Simulation summary

* amorphous phase of In-Ga-Zn-O with 5:1:6 cation stoichiometry, O atom (of a hydroxyl; neighbours In at 2.14 Å (which has 6 O), In at 2.40 Å (5 O); H at 0.988 Å; 0.99 Å from the defect) at an O vacancy holding two H (charge +2; as one H on metal and a hydroxyl; the missing O was bonded to 2 In and 1 Ga; nearest metals Ga at 1.8 Å, In at 2.3 Å, In at 2.4 Å, Zn at 3.4 Å and Zn at 3.7 Å): HSE06 ΔSCF on r²SCAN geometries (remark: a learned potential made the glass; without the cell's charged background, about 0.2 eV higher per unit of positive charge) core-level O 1s binding-energy shift (relative to its element's mean in the defect-free film) 0.92 eV
* Si–O bond cleavage in water of the SiON model cluster Si(NH$_{2}$)$_{3}$–OSiH$_{3}$ by two equivalents of HF, extra explicit H2O: 3, etchant: 1 mol/L, preassociated, mechanism: associative: LC-ωPBE-D3(BJ)/SMD//B3LYP-D4 (remark: this method missed its lab check) Gibbs energy of the reactant complex relative to the separated reactants (25 °C) -14.3 kJ/mol, Gibbs energy of the first transition state relative to the separated reactants (Si-F forms and H transfer, 25 °C) 2.2 kJ/mol, Gibbs energy of the first intermediate relative to the separated reactants (adduct, 25 °C) -52.7 kJ/mol, Gibbs energy of the second transition state relative to the separated reactants (H transfer, 25 °C) -48.3 kJ/mol, Gibbs energy of the second intermediate relative to the separated reactants (adduct, 25 °C) -75.9 kJ/mol, Gibbs energy of the third transition state relative to the separated reactants (Si-F forms, 25 °C) -51.0 kJ/mol
* amorphous-phase InGaZnO$_{4}$, Ga atom (bonded to 4 O; 2.59 Å from the defect) at an O vacancy holding one H (charge -1; as H on metal; the missing O was bonded to 1 In, 1 Ga and 1 Zn; nearest metals Zn at 1.7 Å, In at 1.9 Å, Ga at 2.3 Å, Ga at 2.6 Å and Ga at 3.1 Å): r2SCAN (remark: such values missed their lab check; a learned potential made the glass; it may ionize in a larger cell; metals trap two of the electrons, and in HSE06 such forms are almost never as stable as charge +1) quadrupole coupling C_Q of ⁷¹Ga -19.2 MHz, field-gradient asymmetry η 0.58
* a-SiO$_{2}$ (4.1 F/nm²), etch step (*O)SiF3 + HF(g) + NH3(g) → *OH + NH3(g) + SiF4(g) (HF breaking the last Si-O back bond, with NH3 as the proton's relay; once the site has reacted with 2 HF), reacting Si initially has nearest neighbors F at 1.56, 1.57 and 1.57 Å and O at 1.60 Å and loses its bond to the one at 1.60 Å, 1.45 nm² cell: rev-vdW-DF2//r²SCAN+rVV10 (remark: not checked against measurements; one patch of a glass that a learned potential made; one site of one small amorphous model; the surface is metastable, as it has a lower form) reaction energy (from the separated reactants to the separated products) -0.11 eV, reaction energy (from the separated reactants to the adsorbed products, before desorption) -0.78 eV, desorption energy of both gaseous products 0.66 eV
* amorphous Al2O3 on β-Ga2O3(-201), O atom (bonded to 3 Ga at 1.86 to 1.96 Å; 3.0 Å from the defect's centre; 3.1 Å into the β-Ga2O3 from the interface) at an O vacancy (charge 0; 3.1 Å into the β-Ga2O3 from the interface) in a stack: PBEsol ΔSCF on HSE06 geometries (remark: atoms' shifts narrowly missed their lab check; one small model of the interface; the glass has partly ordered) core-level O 1s binding-energy shift (relative to the mean line inside the β-Ga2O3 without the defect) -0.24 eV, initial-state part of the O 1s shift (relative to the mean line inside the β-Ga2O3 without the defect) -0.17 eV, final-state (screening) part of the O 1s shift (relative to the mean line inside the β-Ga2O3 without the defect) -0.07 eV
* diamond cubic silicon in Fd$\bar{3}$m, No. 227, indium-tellurium pair (In$_{Si}$–Te$_{Si}$), μ$_{tot}$(q = +1) = 0 μB, μ$_{tot}$(q = 0) = 1 μB: HSE06 (remark: depends on the cell's size; such barriers missed their lab check, and real ones can be far lower) Marcus capture barrier (electron capture at charge +1) 0.02 eV
* baddeleyite (zirconia), nitrogen-silicon pair (N$_{O}$–Si$_{Zr}$), charge +2, spin 1/2, on the O site with 3 Zr at a mean 2.09 Å, about C1 symmetry, nucleus: N with 1 O at 1.36 Å, 1 Si at 1.84 Å and 1 Zr at 2.24 Å, part of the defect and with the most spin: r²SCAN on HSE06 geometries (remark: the sign means little, as η is near 1) quadrupole coupling eQVzz/h of ¹⁴N -5.11 MHz
* CH$_{3}$OH* dissociating to CH$_{3}$* + OH* on Ru(10$\bar{1}$5) carrying 1.8 preadsorbed (EtCp) per square nanometre, slab cell with a surface area of 1.69 nm²: RPBE//rev-vdW-DF2 (remark: any barrier to entering the layer is left out; only an estimate, as no saddle converged) energy of the transition state relative to the gas-phase reactant 0.68 eV
* amorphous InGaO_x (In/Ga = 1/5), O atom (bonded to 2 In and 2 Ga at 1.91 to 2.36 Å), pristine, quenched model 4: LAK on r²SCAN geometries (remark: such values missed their lab check; a learned potential made the glass; the sign means little, as η is near 1) quadrupole coupling C_Q of ¹⁷O -1.56 MHz
* amorphous Al2O3 with 7.2 F per nm², surface Al atom (bonded to F and 4 O, and to Cl of the adsorbate; 1.9 Å below the adsorbate-free surface's top heavy atom) beside intact adsorbed Cl2, coverage 0.90 per nm²: HSE06 ΔSCF on r²SCAN+rVV10 geometries (remark: its lab check passed, but had no case like this; one small patch, and a learned potential made the glass; the surface is metastable, as it has a lower form; its calibration, in a metal, may not carry over) core-level Al 2p3/2 binding energy (from the vacuum level of the adsorbate-free surface, calibrated to one measured line) 81.95 eV
* amorphous GaZnO_x (Ga/Zn = 2/1), Ga atom (bonded to 6 O; to 5 O without the defect; 2.70 Å from the defect) at an O vacancy holding two H (charge +2; as one H on metal and a hydroxyl; the missing O was bonded to 2 Ga and 1 Zn; nearest metals Ga at 1.7 Å, Zn at 2.0 Å, Ga at 2.5 Å, Zn at 2.9 Å and Ga at 3.1 Å): LAK on r²SCAN geometries (remark: such values missed their lab check; a learned potential made the glass; includes a lasting rearrangement of the glass) quadrupole coupling C_Q of ⁷¹Ga -12.5 MHz
* amorphous phase of In-Ga-Zn-O with 3:1:1 cation stoichiometry, Ga atom (bonded to 5 O; to 6 O without the defect; 2.24 Å from the defect) at an O vacancy holding two H (charge +2; as one H on metal and a hydroxyl; the missing O was bonded to 1 In and 2 Ga; nearest metals Ga at 1.9 Å, Ga at 2.2 Å, In at 2.8 Å, In at 3.4 Å and In at 3.5 Å): LAK on r²SCAN geometries (remark: such values missed their lab check; a learned potential made the glass) quadrupole coupling C_Q of ⁷¹Ga 21.8 MHz
* AuAl in P2$_{1}$/m, No. 11, oxygen-vacancy pair (O$_{i}$–V$_{Al}$), vacant Al 2e position, closest neighbor Au 2.61 Å away, monoclinic angle β = 92°: RPBE (remark: not checked against measurements; a lower pair with a displaced host atom isn't counted; only metastable, as the same atoms are lower as a pair) formation energy relative to that of O's most stable site (extreme Au-rich limit, where a native defect costs no energy) 0.97 eV, formation energy relative to that of O's most stable site (extreme Al-rich limit, where a native defect costs no energy) 2.70 eV, formation energy relative to that of O's most stable site (chemical potentials midway between their two extremes) 1.83 eV
* reactant complex of the gas-phase abstraction W((CH3)3CN)2(N(CH3)2)2 + CH3 → W(CH3C(CH2)(CH3)N)((CH3)3CN)(N(CH3)2)2 + CH4, calculated as a doublet: ωB97X-D3(BJ) C-H distance (bond that the reaction breaks) 1.10 Å, C-H Mayer bond order (bond that the reaction breaks) 0.95, C-H distance (bond that the reaction forms) 2.87 Å, C-H Mayer bond order (bond that the reaction forms) 0.02
* cubic Y2O3 in Ia-3, Hf on Y's site next to N on O's site, charge -1, spin 1/2, on the Y site with 6 O at a mean 2.28 Å, about C1 symmetry, nucleus: Y with 6 O at 2.28 to 2.36 Å, with the most spin: HSE06 (remark: hardly checked against measurements for such a metal; the orbital term is left out, and may be large; the isotropic part lacks core polarization) isotropic ⁸⁹Y hyperfine coupling a -46.0 MHz, axial ⁸⁹Y hyperfine coupling b (A∥ = a + 2b) -2.10 MHz
* bare AlN(10-10), I atom (bonded to Si) of intact adsorbed SiH2I2, coverage 1.08 per nm²: HSE06 ΔSCF on r²SCAN+rVV10 geometries (remark: its lab check passed, but had no case like this; at best metastable, as a reacted form is lower) core-level I 3d5/2 binding energy (from the vacuum level of the adsorbate-free surface, calibrated to one measured line) 625.20 eV
* aqueous-phase reaction in which the HO$_{2}$⁻ anion oxidizes the Si-H bond of a SiH(SiH$_{3}$)F-H cluster used to model silicon, with 3 extra water molecules treated explicitly, 1 mol L⁻¹ etchant, oxidation via a multistep mechanism: ωB97M-V/SMD//B3LYP-D4 (remark: this method missed its lab check; no saddle was found, so a constrained structure stands in for it) Gibbs energy of the first transition state relative to the separated reactants (Si-O forms, 25 °C) 19.8 kJ/mol
* amorphous GaZnO_x (Ga/Zn = 5/1), Ga atom (neighbours O at 1.80, 1.81 and 1.87 Å; H at 1.67 Å; nearest metal Ga at 2.76 Å; 1.67 Å from the defect) at an O vacancy holding one H (charge +1; as H on metal; the missing O was bonded to 3 Ga; nearest metals Ga at 1.7 Å, Ga at 1.8 Å, Ga at 2.6 Å, Ga at 3.3 Å and Ga at 3.4 Å): r2SCAN (remark: not checked against measurements; a learned potential made the glass; includes a lasting rearrangement of the glass; without the cell's charged background, about 0.2 eV higher per unit of positive charge; with the core hole its sign may differ) initial-state Ga 1s binding-energy shift (relative to its element's mean in the defect-free film) 0.82 eV, initial-state Ga 1s binding-energy shift (relative to the same atom without the defect) 0.74 eV
* intermediate in the aqueous cleavage of the Si-F bond of Si(OH)3-F by OH⁻, 6 further explicit waters, etchant at 1 mol/L, associative path; at this point: adduct: B3LYP-D4/C-PCM Si-F distance (bond to the leaving group) 1.730 Å
* (001) face of monoclinic HfO$_{2}$, reconstructed while bare and then modified by O-to-S exchange at 2.8 per nm², recoil ejection of S from the surface, 8.662 eV primary knock-on atom S in the topmost position, 2 S–Hf bonds to the slab, directed along the normal toward vacuum, 1.06 nm² cell, 0 K, one simulation: r²SCAN molecular dynamics force pulling the S back (at 7.59 fs) 3.14 eV/Å, force pulling the S back (at 15.97 fs) 4.14 eV/Å, force pulling the S back (at 24.22 fs) 3.85 eV/Å, force pulling the S back (at 36.74 fs) 2.41 eV/Å, force pulling the S back (at 53.17 fs) 1.04 eV/Å, force pulling the S back (at 71.17 fs) 0.70 eV/Å
* gaseous MgH(NiPr2)⁺, doublet, cation of: (diisopropylamido)hydridomagnesium: ωB97X-D3(BJ) zero-point energy 5.427 eV
* reaction IrCp(CO)2* + O* → Ir(CO)2* + cyclo[CH(O)CHCHCHCH]* on Ir(100): r²SCAN+rVV10//rev-vdW-DF2 (remark: this method puts whole depositions too far uphill; an adsorbate's ring lies on the surface, and has nearly left its metal) reaction energy (each species adsorbed separately) 0.08 eV
* LaCl$_{3}$ (10$\bar{1}$0), reaction La* + 3 Cl* + 2 NMe3(g) → La vacancy + LaCl3(NMe3)2(g) at a top La atom (originally bonded to 8 Cl), 1.96 nm² slab cell: rev-vdW-DF2//r²SCAN+rVV10 (remark: not checked against measurements) overall reaction energy per atom removed 1.99 eV
* palladium in Fm$\bar{3}$m, No. 225, under (111)[$\bar{1}$$\bar{1}$2] shear, all other stress components relaxed: r2SCAN (remark: a lower, probably false magnetic state was set aside; past the first instability in r2SCAN) distance between the Pd-Pd neighbours that the load stretches most (at 23.6% shear strain) 3.052 Å, distance between the Pd-Pd neighbours that the load stretches most (at 24.5% shear strain) 3.066 Å, distance between the Pd-Pd neighbours that the load stretches most (at 25.4% shear strain) 3.080 Å, distance between the Pd-Pd neighbours that the load stretches most (at 26.2% shear strain) 3.094 Å, distance between the Pd-Pd neighbours that the load stretches most (at 28% shear strain) 3.123 Å, distance between the Pd-Pd neighbours that the load stretches most (at 31.5% shear strain) 3.180 Å